- Ca2SiTe4 in Cmmm, orthorhombic: PBEsol bulk modulus K 31 GPa
- PbZnSe2 in P63mc, sheet, 3 layers: rev-vdW-DF2 mean distance to the closest neighbouring atom 2.583 Å, thickness between the outermost atoms 20.54 Å, mean layer spacing 7.825 Å
- VNiGe in Pnma, (110) surface, 4.6 Å film: HSE06 density of states within about 0.2 eV of the Fermi energy 0.308 states/eV per atom
- Mo4Sc3 in I4/mmm, tetragonal, (100) facet, 6.3 Å thick: r2SCAN surface formation energy 2.22 J m-2